crystal, space group, method, result
platinum indium gallium oxide (PtIn6Ga2O8), Fm-3m, HSE06+SOC, "thermopower S (undoped, T = 900 K) -731 μV K⁻¹"
Ag1 C2 O2, P21/c, r2SCAN+SOC, intrinsic Seebeck coefficient along the direction of highest electrical conductivity at 900 K -759 μV K⁻¹; intrinsic Seebeck coefficient along the second most conductive axis at 900 K -764 μV K⁻¹; intrinsic Seebeck coefficient along the least conductive principal axis at 900 K -677 μV K⁻¹